First-principles data

sodium chromium iridium sulfide Na₄CrIr₃S₈ (space group R3̄m) by r2SCAN -> Cr 3d orbital occupancy per atom 4.7, occupied Cr 3d band centre relative to the VBM -2.45 eV, Ir 5d orbital occupancy per atom 7.6, occupied Ir 5d band centre relative to the VBM -2.64 eV, S 3p orbital occupancy per atom 4.7, occupied S 3p band centre relative to the VBM -3.74 eV
Co5Pt4 (space group I4/mmm) by r2SCAN -> shortest Co–Co bond length 2.40 angstrom, nearest-neighbour Co–Pt distance 2.64 angstrom
La₂Ir₃CuSn₄ intermetallic (space group P4̄m2) by r2SCAN -> Cu 3d orbital occupancy per atom 9.7, barycentre of the filled part of the Cu 3d band referenced to the Fermi energy -3.17 eV, Sn 5s orbital occupancy per atom 1.3, barycentre of the filled part of the Sn 5s band referenced to the Fermi energy -7.93 eV, Sn 5p orbital occupancy per atom 2.7, barycentre of the filled part of the Sn 5p band referenced to the Fermi energy -3.26 eV
HgC₁₂N₆H₈Br₂ (space group P1̄) by r2SCAN+rVV10 -> elastic tensor component C24 1.9 GPa, elastic tensor component C25 -0.4 GPa, elastic tensor component C26 -0.4 GPa, elastic tensor component C34 2.0 GPa, elastic tensor component C35 -0.5 GPa, elastic tensor component C36 -1.9 GPa
silver copper fluoride Ag₂CuF₄ (space group Cmmm) by r2SCAN+U -> principal EFG component Vzz at the Ag site -7.01 ×10²¹ V/m², EFG asymmetry parameter η at the Ag site 0.55, principal EFG component Vzz at the Cu site 26.9 ×10²¹ V/m², EFG asymmetry parameter η at the Cu site 0.12, size of the Cu NMR quadrupolar coupling CQ 143 MHz, highest Cu NQR frequency 71.6 MHz
lanthanum carbide La₄C₅ (space group Pbam) by r2SCAN -> ρλ figure of merit along the worst transport axis 35.1 ×10⁻¹⁶ Ω m²
KMg4As3 (space group R-3m) by r2SCAN+rVV10 -> energy above hull (E_hull) 19 meV per atom, energy of cohesion 2.96 eV/atom, ρ 3.02 g/cc
ZrRh₅Zn₂ intermetallic (space group I4/mmm) by r2SCAN -> principal EFG component Vzz at the Zn site -0.79 ×10²¹ V/m², EFG asymmetry parameter η at the Zn site 0.00, size of the Zn NMR quadrupolar coupling CQ 2.33 MHz, highest Zn NQR frequency 0.699 MHz
palladium silicide PdSi₆₄ (space group R3̄m) by r2SCAN -> Pugh's ratio B/G 1.45, longitudinal wave velocity 8.76 km/s, transverse sound velocity 5.26 km/s, Debye sound velocity vD 5.82 km/s, ΘD 637 K, minimum lattice contribution to the thermal conductivity 1.5 W/mK
PdAg2 (space group C2/m) by r2SCAN -> Pd 4d partial density of states at the Fermi level per eV per Pd atom 0.34, Ag 4d partial density of states at the Fermi level per eV per Ag atom 0.040
C₁₂H₁₂Cl₃FN₄O₃S (space group P1) by r2SCAN+rVV10 -> average Bader volume per F atom 15.4 Å^3
C₁₈H₁₀FeN₆Ni (space group Pnnm) by HSE06 -> calculated bandgap energy 3.3 eV